Computed values

[hybrid DFT (HSE06)] HgBe2SSe2 (space group P3m1, No. 156): mean electron mass = 0.19 m_e
[mBJ] Mg5SSe4 (space group Immm) (remark: doubtful): mean electron mass = 0.34 m_e
[DFT (r2SCAN)] Ag2ZnSiSe4 (space group Pc): mean electron mass = 0.14 m_e
[AK13] NaLiTe (space group F-43m, No. 216): mean electron mass = 0.54 m_e
[DFT-LDA] ZnCd3SeTe3 (space group Pmm2): mean electron mass = 0.06 m_e
[DFT (PBEsol)] Al2Ga3Sb2As3 (space group Cm) (remark: doubtful): mean electron mass = 0.05 m_e
[r²SCAN+rVV10] Mg2HgZnTe4 (space group Pmm2, No. 25): mean electron mass = 0.14 m_e
[DFT (PBEsol)] Cs2Ag2Cd2Te3Se (space group C2, No. 5): mean electron mass = 0.14 m_e
[TASK] ordered Mg0.25Hg0.75S (space group I-42m, No. 121): mean electron mass = 0.17 m_e
[DFT (r2SCAN)] CsCaP (space group P4/nmm, No. 129): mean electron mass = 0.56 m_e
[OFR2] ScInAlN3 (space group P3m1, No. 156): mean electron mass = 0.55 m_e
[DFT-LDA] RbGaPH (space group P3m1): mean electron mass = 0.14 m_e
[DFT (PBEsol)] CsYIn2BrCl5 (space group P1): mean electron mass = 0.90 m_e
[DFT (PBEsol)] Sn2S5 (space group C2/m) (remark: doubtful): mean electron mass = 0.28 m_e
[DFT-LDA] C2BrNO (space group P-1, No. 2): mean electron mass = 3.01 m_e
[PBEsol+U] La2ZnHfO6 (space group R-3, No. 148): mean electron mass = 1.93 m_e